Simulation summary

We ran DFT-PBE on Ru5Pt (P-6m2) and found that its lowest ω_opt(Γ) (< 0 if imaginary) is 70.18 cm-1.
We ran MACE-MPA-0 (machine-learned potential) on rock-salt YSe (Fm-3m) (+1.2% biaxial strain in the (001) plane) and found that its lowest ω_opt(Γ) (< 0 if imaginary) is 156.5 cm-1.
We ran DFT-PBEsol on the Ti-Ru-Ir-Al compound TiRuIrAl (No. 99) (at 9 GPa) and found that its lowest ω_opt(Γ) (< 0 if imaginary) is 153.7 cm-1.
We ran DFT-PBE on Cl1 H2 Lu1 (No. 191) (constrained to the YH2Cl lattice) and found that its lowest ω_opt(Γ) (< 0 if imaginary) is 60.44 cm-1.
When C4 Si3 Ta1 (No. 156) is calculated with PET-MAD-S 1.6 (machine-learned potential), the lowest ω_opt(Γ) (< 0 if imaginary) is 114.2 cm-1.
When ordered Mg0.5Cd0.25Zn0.25O (No. 123) (under biaxial strain of -1.5% in the (100) plane) is calculated with MACE-MPA-0 (machine-learned potential), the lowest ω_opt(Γ) (< 0 if imaginary) is 59.40 cm-1.
We ran PET-OMat-S (machine-learned potential) on ordered In0.375Ga0.375Al0.25As (No. 156) and found that its lowest ω_opt(Γ) (< 0 if imaginary) is 25.70 cm-1.
When the zinc oxide ZnO (+1% uniaxial deformation along [11-20]) is calculated with Tersoff (force field), the lowest ω_opt(Γ) (< 0 if imaginary) is 129.1 cm-1.